Computed values

According to HSEsol, V2CoNi2Si4 (P3m1) has a DOS near EF (about ±0.4 eV) of 0.304 states/eV per atom, a spin polarisation of the electronic states near the Fermi level of -20.51 % and a maximum local spin moment of 1.043 μ_B. According to DFT-PBEsol, P substituting for Se in Zr3Zn4Se (I4/mcm) (1 in 4) has a DOS near EF (about ±0.4 eV) of 0.484 states/eV per atom. According to r2SCAN+rVV10, I substituting for Te (3-fold site) in LaMnOTe2 (C2/m) (1 in 12) (remark: not the ground state) has a DOS near EF (about ±0.4 eV) of 0.214 states/eV per atom, a net μ_spin per cell of 25.67 μ_B and a maximum local spin moment of 4.177 μ_B. According to HISS, the point defect C(N) in NTi3Zn (Cmcm, #63) (1 in 6) has a DOS near EF (about ±0.4 eV) of 0.427 states/eV per atom. According to DFT (r2SCAN), the point defect Vac(Fe)^{0} in FeGa4 (Im-3m, #229) (25-atom cell) has a DOS near EF (about ±0.4 eV) of 0.414 states/eV per atom, a spin polarisation of the electronic states near the Fermi level of 13.67 %, a net μ_spin per cell of 4.913 μ_B and a maximum local spin moment of 1.819 μ_B. At the hybrid DFT (HSE06) level, a neutral Ca vacancy (16-fold site) in Ca3Pd7Ag2 (C2/m) (36-atom cell) shows a DOS near EF (about ±0.4 eV) of 0.314 states/eV per atom. At the r2SCAN+SOC level, the point defect B(C) (next to 5 Hf and 1 Mo) in C4Hf3Mo (P-1, #2) (1 in 16) shows a DOS near EF (about ±0.4 eV) of 0.302 states/eV per atom. At the DFT (LDA) level, the point defect Co(i)^{0} in Co3MoSi5 (I-4m2, #119) (36-atom cell) shows a DOS near EF (about ±0.4 eV) of 0.273 states/eV per atom. At the rev-vdW-DF2 level, Co2Fe2Mn (P3m1, #156) (remark: doubtful) shows a DOS near EF (about ±0.4 eV) of 1.476 states/eV per atom, a spin polarisation of the electronic states near the Fermi level of -24.96 % and a maximum local spin moment of 2.445 μ_B. According to DFT (LDA), a neutral Ni vacancy in ScNi4Zn (F-43m) (24-atom cell) has a DOS near EF (about ±0.4 eV) of 0.852 states/eV per atom. At the DFT (r2SCAN) level, Ba3Cu2O9Ru (P-3m1, #164) shows a DOS near EF (about ±0.4 eV) of 0.408 states/eV per atom, a spin polarisation of the electronic states near the Fermi level of 57.29 % and a maximum local spin moment of 0.912 μ_B. According to hybrid DFT (HSE06), a neutral Ta vacancy (site 1 of 2) in Ta3NiS6 (P6322) (40-atom cell) has a DOS near EF (about ±0.4 eV) of 0.208 states/eV per atom, a spin polarisation of the electronic states near the Fermi level of 22.01 %, a net μ_spin per cell of 6.461 μ_B and a maximum local spin moment of 1.453 μ_B. At the DFT-PBEsol level, the point defect In(Al) in AlFe5 (P4/mmm, #123) (1 in 4) shows a DOS near EF (about ±0.4 eV) of 1.135 states/eV per atom, a spin polarisation of the electronic states near the Fermi level of 11.14 %, a net μ_spin per cell of 37.52 μ_B and a maximum local spin moment of 2.243 μ_B. According to r2SCAN+SOC, CaLaZnIn (F-43m) has a DOS near EF (about ±0.4 eV) of 0.533 states/eV per atom. According to DFT-PBEsol, the point defect Vac(Ge)^{0} (site 2 of 8) in Ge4Sn3 (Cm, #8) (42-atom cell) has a DOS near EF (about ±0.4 eV) of 0.219 states/eV per atom. At the DFT (r2SCAN) level, the point defect Ti(Zr) (14-fold site) in MgNZr6 (P-1, #2) (1 in 18) shows a DOS near EF (about ±0.4 eV) of 0.883 states/eV per atom. According to DFT-PBEsol, a neutral C vacancy (site 1 of 2) in Hf8C3N3S2 (P-3m1) (48-atom cell) has a DOS near EF (about ±0.4 eV) of 0.266 states/eV per atom. According to hybrid DFT (HSE06), the point defect Ti(As)^{0} in As2AuTi6 (P31m, #157) (27-atom cell) has a DOS near EF (about ±0.4 eV) of 0.617 states/eV per atom. At the optB88-vdW level, In3Ni2 (P-3m1, #164) shows a DOS near EF (about ±0.4 eV) of 0.345 states/eV per atom. According to r2SCAN+SOC, the point defect As(Se) (site 3 of 5) in Mo3Se7TeV (Cm, #8) (1 in 28) has a DOS near EF (about ±0.4 eV) of 0.415 states/eV per atom. According to DFT (r2SCAN), the point defect Zr(Hf) in Hf2Mo3Nb (R-3m, #166) (1 in 8) has a DOS near EF (about ±0.4 eV) of 0.682 states/eV per atom. According to LAK, the point defect Mo(Zr) (site 4 of 4) in ordered Zr0.5Ti0.5N (P4mm, #99) (25% Mo) has a DOS near EF (about ±0.4 eV) of 0.478 states/eV per atom. According to hybrid DFT (HSE06), a neutral Ga vacancy (9-fold site) in Ag6InGa8 (R-3) (30-atom cell) has a DOS near EF (about ±0.4 eV) of 0.262 states/eV per atom. According to N12, Co9FeIn2N3 (P-3m1, #164) has a DOS near EF (about ±0.4 eV) of 0.872 states/eV per atom, a spin polarisation of the electronic states near the Fermi level of -49.47 % and a maximum local spin moment of 3.005 μ_B.